First-principles data

r²SCAN+U predicts that Fe<sub>5</sub>Sb(PO<sub>4</sub>)<sub>6</sub> (P1) has a phosphorus 3p occupation number per atom of 1.0, an occupied P 3p band centre relative to the VBM of -6.41 eV, an oxygen 2p occupation number per atom of 5.1 and an occupied O 2p band centre relative to the VBM of -4.23 eV.
DFT-r2SCAN gives KNdP<sub>4</sub>O<sub>12</sub> (P2<sub>1</sub>) (remark: 4f levels left out) an energy above the convex hull of 0.0 meV per atom and a crystallographic density D<sub>x</sub> of 3.34 g/cm³. In experiments on KNdP4O12 (P21), the density is 3.38 g/cm³ (monoclinic, from lattice constants).
r²SCAN+rVV10 gives Ba2GaN (Pnma) a barium 5p occupation number per atom of 5.9, a DOS-weighted average of E − E<sub>F</sub> over occupied Ba 5p states of -13.68 eV, a gallium 4s occupation number per atom of 1.5, a DOS-weighted average of E − E<sub>F</sub> over occupied Ga 4s states of -5.48 eV, a gallium 4p occupation number per atom of 2.2 and a DOS-weighted average of E − E<sub>F</sub> over occupied Ga 4p states of -1.47 eV.
DFT-r2SCAN gives MgRh<sub>6</sub>Ge<sub>3</sub>P (P-6m2) a volume per atom of 15 Å^3/atom.